crystal, symmetry, case, functional, result
Cs2ZrSnTe4(10-1) surface, "P2/c, No. 13", slab: large, the study of adsorption in HSE06+D4 (starting from r2SCAN+rVV10's structures), adsorption energy of H2O by HSE06+D4 -0.80 eV
ceria (cerium dioxide), "Fm-3m, No. 225", (111)-oriented surface, the study of adsorption in HSE06+D4 (starting from r2SCAN's structures), adsorption energy of H2O by HSE06+D4 -0.66 eV
nickel dichromate (NiCr2O7), "P21, No. 4", (001)-oriented surface, the study of adsorption in HSE06+D4 (starting from r2SCAN's structures), adsorption energy of H2O by HSE06+D4 -1.00 eV
Ba4Pd2HfO8(001) surface, "Immm, No. 71", slab: large, the study of adsorption in HSE06+D4 (starting from r2SCAN's structures), adsorption energy of H2O by HSE06+D4 -0.99 eV
SrMo2O7(001) surface, "P-1, No. 2", -, the study of adsorption in HSE06+D4 (starting from r2SCAN's structures), adsorption energy of H2O by HSE06+D4 -1.05 eV; adsorption energy of NH3 by HSE06+D4 -1.45 eV; adsorption energy of H2O less that of NH3 by HSE06+D4 0.40 eV
Li2ZnPtTi2O8(010) surface, "P212121, No. 19", -, the study of adsorption in HSE06+D4 (starting from r2SCAN's structures), adsorption energy of H2O by HSE06+D4 -1.29 eV; adsorption energy of NH3 by HSE06+D4 -1.99 eV; adsorption energy of H2O less that of NH3 by HSE06+D4 0.69 eV
ilmenite-type ZnMnO3(0001) surface, -, slab: large, the study of adsorption in HSE06+D4 (starting from r2SCAN's structures), adsorption energy of H2O by HSE06+D4 -0.81 eV; adsorption energy of NH3 by HSE06+D4 -0.93 eV; adsorption energy of H2O less that of NH3 by HSE06+D4 0.12 eV